First-principles data

formula	system	method	remark	impurity segregation energy from substitutional solution in bulk ruthenium, energetically most favourable site (negative if bound) [eV]
Ag at the [1$\bar{2}$10](10$\bar{1}$2) STGB in hcp Ru (tilt axis [1$\bar{2}$10], boundary plane (10$\bar{1}$2))	one impurity atom per 0.69 nm²	r²SCAN	this method missed its lab check	-0.64